Simulation summary

O_i near the a-HfO₂/a-In₂O₃ interface, 1.1 Å into the amorphous In2O3 from interface 2, bonded to 2 In + 1 O at charge +2, bonded to 1 Hf + 3 In at charge -2 by r2SCAN (remark: one site in one model; one charge is only metastable; the glass itself may hold the carrier; includes a wider rearrangement of the stack; the defect moves or rebonds away from this site; not converged with the cell's size; its depth differs with its charge; the same calculation in HSE06 missed its lab check) → (+2/+1) charge transition level above the VBM of amorphous In₂O₃ 1.43 eV